Calculated properties

## monoclinic HfS<sub>3</sub> (hafnium sulfide) (#11)
G₀W₀@r2SCAN (with r2SCAN's spin-orbit coupling added) results
computed G0W0+SOC direct band gap: 2.40 eV
computed ΔE<sub>g</sub> (direct minus fundamental, SOC-corrected G0W0): 0.04 eV

## monoclinic Bi<sub>3</sub>AlS<sub>6</sub> (bismuth aluminum sulfide) (#11)
G₀W₀@r2SCAN (with r2SCAN's spin-orbit coupling added) results
computed G0W0+SOC direct band gap: 1.55 eV
computed ΔE<sub>g</sub> (direct minus fundamental, SOC-corrected G0W0): 0.09 eV

## tetragonal ordered CdTe<sub>0.2</sub>S<sub>0.8</sub> (#119)
G₀W₀@r2SCAN (with r2SCAN's spin-orbit coupling added) results
computed G0W0+SOC direct band gap: 1.53 eV
computed ΔE<sub>g</sub> (direct minus fundamental, SOC-corrected G0W0): 0.00 eV

## orthorhombic Al<sub>2</sub>Te<sub>3</sub> (aluminum telluride) (#59)
G₀W₀@r2SCAN (with r2SCAN's spin-orbit coupling added) results
computed G0W0+SOC direct band gap: 1.98 eV
computed ΔE<sub>g</sub> (direct minus fundamental, SOC-corrected G0W0): 0.25 eV

## monoclinic SrAlTaO<sub>5</sub> (strontium aluminum tantalum oxide) (#15)
G₀W₀@r2SCAN (with r2SCAN's spin-orbit coupling added) results
computed G0W0+SOC direct band gap: 6.37 eV
computed ΔE<sub>g</sub> (direct minus fundamental, SOC-corrected G0W0): 0.12 eV

## orthorhombic Ca<sub>2</sub>HfO<sub>4</sub> (calcium hafnium oxide) (#55)
G₀W₀@r2SCAN (with r2SCAN's spin-orbit coupling added) results
computed G0W0+SOC direct band gap: 6.27 eV
computed ΔE<sub>g</sub> (direct minus fundamental, SOC-corrected G0W0): 0.00 eV

## monoclinic Pb<sub>2</sub>Mg(BO<sub>3</sub>)<sub>2</sub> (#15)
G₀W₀@r2SCAN (with r2SCAN's spin-orbit coupling added) results
computed G0W0+SOC direct band gap: 4.37 eV
computed ΔE<sub>g</sub> (direct minus fundamental, SOC-corrected G0W0): 0.00 eV

## Ba3Se2O9 (P63/mmc)
G₀W₀@r2SCAN (with r2SCAN's spin-orbit coupling added) results
computed G0W0+SOC direct band gap: 4.81 eV
computed ΔE<sub>g</sub> (direct minus fundamental, SOC-corrected G0W0): 0.00 eV

## orthorhombic AlSiCN (#26)
G₀W₀@r2SCAN results
computed G0W0+SOC direct band gap: 3.64 eV
computed ΔE<sub>g</sub> (direct minus fundamental, SOC-corrected G0W0): 0.28 eV

## orthorhombic CsLaCdSe<sub>3</sub> (cesium lanthanum cadmium selenide) (#63)
G₀W₀@r2SCAN (with r2SCAN's spin-orbit coupling added) results
computed G0W0+SOC direct band gap: 3.36 eV
computed ΔE<sub>g</sub> (direct minus fundamental, SOC-corrected G0W0): 0.00 eV

## defect chalcopyrite CdIn<sub>2</sub>Se<sub>4</sub> (#82)
G₀W₀@r2SCAN (with r2SCAN's spin-orbit coupling added) results
computed G0W0+SOC direct band gap: 1.99 eV
computed ΔE<sub>g</sub> (direct minus fundamental, SOC-corrected G0W0): 0.00 eV

## monoclinic TeSe<sub>2</sub> (#5)
G₀W₀@r2SCAN (with r2SCAN's spin-orbit coupling added) results
computed G0W0+SOC direct band gap: 1.13 eV
computed ΔE<sub>g</sub> (direct minus fundamental, SOC-corrected G0W0): 0.05 eV